Simulation summary

DD-PBE0 on r²SCAN+rVV10 geometries predicts that anatase-phase TiO₂ (epitaxial (101) film, +1% in-plane biaxial strain, C2/m symmetry) (remark: not checked against measurements) has a calculated band gap of 3.50 eV.
LDA predicts that monoclinic (P21/c) Hf0.5Zr0.5O2 with In on 6.25% of the cation sites and Ta on 6.25% of the cation sites (stress-free, one quasi-random Hf14Zr14In2Ta2O64 cell) (remark: not checked against measurements) has a calculated band gap (counting any defect levels) of 3.50 eV.
LDA predicts that vacancy-compensated Cr-doped ZrO₂ in the antipolar Pbca structure, 6.25% Cr on cation sites, 1.56% V_O on O sites (σ = 0, single SQS configuration, Zr₃₀Cr₂O₆₃) (remark: not checked against measurements) has a calculated band gap (counting any defect levels) of 1.54 eV.
HSE06 predicts that tungsten-doped tetragonal Hf₀.₅Zr₀.₅O₂ (P42/nmc), 12.5% of cation sites occupied by W, with compensating vacancies on 6.25% of cation sites (σ = 0, single SQS configuration, Zr₁₄Hf₁₂W₄O₆₄) (remark: not checked against measurements; the tetragonal cell is distorted, and is tetragonal only on average) has a calculated band gap (counting any defect levels) of 4.26 eV.